DFT results

| Crystal | Space group | System | Theory | Remark | Result |
|---|---|---|---|---|---|
| SiSn | Pm-3m | - | GFN1-xTB (tight binding) | - | E − E(P3m1) -115.6 meV/atom |
| monoclinic Fe3NiSb4 | P2/m | - | rSCAN | - | net magnetization 0.73 μB/atom |
| trigonal Al2InN3 | P-3m1 | (0001) biaxial strain, ε = +1% | DFT (LDA) | - | CBM effective mass 0.34 m_e |
| LaYAl2O6 | R32 | +1.2% biaxial strain in the (0001) plane | DFT-PBEsol | doubtful | CBM effective mass 1.34 m_e |
| hexagonal Ni2In | P63/mmc | - | rev-vdW-DF2 | doubtful: it includes the strain energy of another functional's geometry | ΔEf -0.03 eV/atom |
| orthorhombic W2MoSe9 | Cmmm | - | WC | - | ΔEf 0.21 eV/atom |
| rhombohedral Li7HfO6 | R3 | - | WC | - | D(E) averaged from about 0.4 eV below to about 0.4 eV above EF 0.393 states/eV per atom |
| InGa3AlN5 | P1 | P1 order with 80% unlike pairs | DFT-PBE | - | volume 12.3 A^3/atom |